Computed values

At the r²SCAN level, ZrPd2NiSi4 (space group Pm) shows a minimum distance from Zr to its nearest neighbors of 2.662 angstrom and a longest Zr–neighbour distance in the first coordination sphere of 3.255 angstrom.
At the r²SCAN level, Zr2NiS4 (space group Cm) shows a minimum distance from Zr to its nearest neighbors of 2.534 angstrom and a longest Zr–neighbour distance in the first coordination sphere of 2.914 angstrom.
According to r²SCAN, ordered Hf0.5Zr0.5Ag4 (space group C2/m) has a minimum distance from Zr to its nearest neighbors of 2.932 angstrom and a longest Zr–neighbour distance in the first coordination sphere of 2.974 angstrom.
At the r²SCAN+D3(BJ) level, HfZrTiTe6 (space group Cm) shows a minimum distance from Zr to its nearest neighbors of 2.868 angstrom and a longest Zr–neighbour distance in the first coordination sphere of 2.909 angstrom.